Q: What does r2SCAN give for AlF3 (space group I4132)?
A: The mass density is 2.25 g/cm^3, the E_hull (compound itself excluded from the hull) is 138 meV per atom and the E_coh is 5.29 eV atom⁻¹.
In experiments on AlF3 (R-3c), the density is 3.18 g/cm³ and the cohesive energy is 5.35 eV per atom (heats of formation).

Q: What does r²SCAN+rVV10 give for Ta2RuO7 (space group #47)?
A: The cell volume per atom is 12.6 Å³/atom.

Q: What does r2SCAN give for GaMn4Ge (space group #129)?
A: The maximum on-site magnetic moment is 3.78 μ_B, the saturation magnetization is 0.00 T, the absolute spin polarisation at the Fermi level is 0.00 % and the energy of the lowest non-ferromagnetic order relative to the ferromagnetic state is -97 meV per magnetic atom.

Q: What does r²SCAN+U give for MnFeO5P (space group #15)?
A: The mass density is 4.01 g/cm^3 and the E_hull (compound itself excluded from the hull) is 34 meV per atom.